Within optB88-vdW, a (0001)-oriented Al₂Cu surface (P3̄m1) (12.4 Å film) (remark: doubtful: it includes the strain energy of another functional's geometry) is found to have a surface energy σ of 1.19 J/m2.
The (110) facet of clausthalite (lead monoselenide) (13.1 Å film) was studied in LDA, where its surface energy σ equals 0.49 J/m2.
Within EAM (force field), a (0001)-oriented hcp elemental magnesium surface (P6₃/mmc) (15.4 Å film) is found to have a surface energy σ of 0.36 J/m2. In experiments on Mg (P63/mmc), the mean surface energy is 0.79 J/m².
Within PET-MAD-S 1.6 (machine-learned potential), a (100)-oriented Ga₄AlN₅ surface (I4̄) (10.6 Å film) is found to have a surface energy σ of 3.70 J/m2.
Within LDA, a (100)-oriented Ti₄CN surface (C2/m) (8.9 Å film) (remark: doubtful: it includes the strain energy of another functional's geometry) is found to have a surface energy σ of 2.46 J/m2.
Within r2SCAN, a (010)-oriented LaAsTe surface (Pnma) (6.2 Å film) is found to have a surface energy σ of 1.01 J/m2.
Within PBE, a (010)-oriented NbW surface (Cmme) (4.5 Å film) (remark: doubtful: it includes the strain energy of another functional's geometry) is found to have a surface energy σ of 2.74 J/m2.
Within PBEsol+D3, a (112̄0)-oriented Zn₃SeTe₂ surface (P3m1) (6.4 Å film) is found to have a surface energy σ of 0.55 J/m2.
a (112̄0)-oriented In₅P₄As surface (R3m) (8.5 Å film) was studied in PBE, where its surface energy σ equals 0.53 J/m2.
a (100)-oriented Fe₄Co surface (C2/m) (6.9 Å film) was studied in PBEsol (remark: doubtful), where its surface energy σ equals 3.59 J/m2.
Within PBE, a (111)-oriented HfRh₃ surface (Pm3̄m) (6.8 Å film) is found to have a surface energy σ of 2.16 J/m2.
Within PBEsol, the (100) surface of ZrO2 (P42/nmc) (7.2 Å film) is found to have a surface energy σ of 1.11 J/m2. Experimentally, ZrO2 (tetragonal, P42/nmc) has a mean surface energy of 0.9 J/m² (nanostructure, surface enthalpy, nanocrystalline samples, area from XRD crystallite size, oxide melt solution calorimetry).
Within PBE+D4, the (0001) surface of GaAlO3 (R-3) (8.9 Å film) (remark: doubtful: it includes the strain energy of another functional's geometry) is found to have a surface energy σ of 1.37 J/m2.
a (110)-oriented body-centered cubic elemental tantalum surface (11.6 Å film) was studied in MS2 (remark: doubtful: it includes the strain energy of another functional's geometry), where its surface energy σ equals 2.68 J/m2. Measurements on Ta (Im-3m) find a mean surface energy of 2.5 J/m² (solid-vapor, at the melting point).
The (010) surface of WMoSi4 (P21/m) (6.8 Å film) was studied in r2SCAN (remark: doubtful: it includes the strain energy of another functional's geometry), where its surface energy σ equals 2.33 J/m2.
a (100)-oriented TiNiSi₂ surface (Pmn2₁) (3.8 Å film) was studied in PBEsol, where its surface energy σ equals 1.69 J/m2.
a (110)-oriented Si₂CGe surface (Pmc2₁) (15.1 Å film) was studied in PET-MAD-S 1.6 (machine-learned potential), where its surface energy σ equals 0.88 J/m2.
The (100) surface of CoPdGe2 (Pmn21) (5.1 Å film) was studied in r2SCAN (remark: doubtful: it includes the strain energy of another functional's geometry), where its surface energy σ equals 1.47 J/m2.
Within PET-MAD-S 1.6+D3(BJ) (machine-learned potential), a (010)-oriented monoclinic calcium dicarbide-II surface (6.1 Å film) is found to have a surface energy σ of 1.10 J/m2.
Within LAK, a (311)-oriented antifluorite dimagnesium germanide surface (Fm3̄m) (5.8 Å film) (remark: doubtful: it includes the strain energy of another functional's geometry) is found to have a surface energy σ of 1.16 J/m2.
a (001)-oriented CePtSi₂ surface (Cmcm) (6.4 Å film) was studied in PBE, where its surface energy σ equals 1.28 J/m2.
a (010)-oriented lead(II) chromate surface (Cmmm) (10.1 Å film) was studied in PBEsol, where its surface energy σ equals 0.55 J/m2.
Within WC, a (0001)-oriented In₃Sr surface (P6₃/mmc) (5.0 Å film) (remark: doubtful: it includes the strain energy of another functional's geometry) is found to have a surface energy σ of 0.59 J/m2.
a (010)-oriented m-hafnium(IV) oxide surface (10.3 Å film) was studied in revPBE (remark: doubtful: it includes the strain energy of another functional's geometry), where its surface energy σ equals 2.40 J/m2.
Within PBE, the (0001) surface of hcp Gd (P63/mmc) (8.7 Å film) is found to have a surface energy σ of 0.89 J/m2.
Within r2SCAN, a (110)-oriented L21 NbRu₂Al surface (4.3 Å film) (remark: doubtful: it includes the strain energy of another functional's geometry) is found to have a surface energy σ of 2.62 J/m2.
The (110) surface of CrRu2Si (Fm-3m) (6.2 Å film) was studied in PET-OMat-S (machine-learned potential) (remark: not the ground state), where its surface energy σ equals 2.40 J/m2.
a (010)-oriented Cd₃ZnS₂Se₂ surface (Cm) (8.3 Å film) was studied in LDA (remark: doubtful: it includes the strain energy of another functional's geometry), where its surface energy σ equals 0.50 J/m2.
The (100) surface of InScO3 (C2/m) (11.5 Å film) was studied in PBEsol, where its surface energy σ equals 0.99 J/m2.
Within PBE, the (110) surface of NbAs (I41md) (4.8 Å film) (remark: doubtful: it includes the strain energy of another functional's geometry) is found to have a surface energy σ of 1.47 J/m2.
a (110)-oriented MnCoNi₂B₂ surface (Fmm2) (3.6 Å film) was studied in MACE-MPA-0 (machine-learned potential), where its surface energy σ equals 2.14 J/m2.
Within PBEsol, the (110) surface of Rb2ClBr (P4/mmm) (14.5 Å film) is found to have a surface energy σ of 0.17 J/m2.